First-principles data

Task: estimate the r2SCAN+D3(BJ) result for a selenium-on-tellurium substitution (site 3 of 3) in ordered HfS1.25Te0.75 in Pm (site fraction 1/6) (remark: doubtful: it includes the strain energy of another functional's geometry).
Answer: energy of substitution -0.83 eV

Q: What does LDA give for Ag2AuMg3 (110) in P4/mmm (t_film = 9.3 Å)?
A: The E_vac − EF is 3.89 eV.

Q: What does HSE06 give for GaLiSi2O6 clinopyroxene in C2/c?
A: The theoretical energy gap is 6.48 eV.

Task: estimate the PBEsol result for a lithium-on-copper substitution in CuY2Te in P2_1/m (site fraction 1/8).
Answer: energy of substitution 0.81 eV

Q: What does HLE16 give for the (010) surface of In2AlNP2 in Imm2 (5.9 Å film)?
A: The theoretical energy gap is 0.37 eV.

Q: What does HSE06 give for SnSi3C (010) in Imm2 (t_film = 3.8 Å)?
A: The theoretical energy gap is 0.00 eV.

Task: estimate the HSE06 result for Zn3Pd2 in R-3m (remark: doubtful).
Answer: density of states within about 0.4 eV of the Fermi energy 0.180 states/eV per atom

Task: estimate the r2SCAN result for a film, in (010) orientation, of Pt5Cr (slab thickness of about 12 Å).
Answer: magnetization M 0.51 Bohr magnetons per atom

Q: What does mBEEF give for SnInSb (11-20) in R3m (t_film = 4.2 Å) (remark: doubtful)?
A: The density of states within about 0.2 eV of the Fermi energy is 0.422 states/eV per atom.

Task: estimate the r2SCAN+D4 result for a neutral vacant tellurium site (site 2 of 5) in Zn3HgCdTe5 in Cm (30-site supercell) (remark: doubtful: the cell, or its vacuum, may be too small for this result).
Answer: theoretical largest gap near EF 0.535 eV and theoretical energy separation between the highest filled and lowest empty states 0.535 eV

Q: What does M06-HF give for chalcopyrite GaCuSe2?
A: The theoretical largest gap near EF is 7.027 eV and the theoretical energy separation between the highest filled and lowest empty states is 7.027 eV.
Measurements on it find a band gap of 1.7 eV (chalcopyrite).

Q: What does HSE06 give for ordered Ta0.5Nb0.5Ge2 (100) in C2/m (t_film = 8.5 Å)?
A: The density of states within about 0.2 eV of the Fermi energy is 0.350 states/eV per atom.

Q: What does SevenNet-l3i5 (machine-learned potential) give for Y6Si2CI6 in C2/m (remark: doubtful: it includes the strain energy of another functional's geometry)?
A: The ΔHf is -1.17 eV atom⁻¹.

Task: estimate the TM result for the (010) surface of ZrWMoN2 in Cc (7.8 Å film).
Answer: density of states within about 0.2 eV of the Fermi energy 0.514 states/eV per atom

Task: estimate the rev-vdW-DF2 result for a (110) film of WCu4Al3 (about 8 Å thick, with Ir for the outermost Al).
Answer: E_vac − EF 5.09 eV

Task: estimate the rVV10 result for KCs2I3 (10-10) in P-3m1 (t_film = 13.6 Å) (remark: doubtful: it includes the strain energy of another functional's geometry).
Answer: specific surface energy 0.29 J m-2